First-principles data

Al3In4Sb7 [Cm], neutral V_{In} (site 1 of 4), 42-atom cell
functional: PBE0
calculated gap between filled and empty levels: 0.000 eV
largest spin moment on one atom: 0.089 μB

PtPdFe2Ti4Sb4 [I-4]
functional: MACE-MPA-0 (machine-learned potential)
bulk modulus: 150 GPa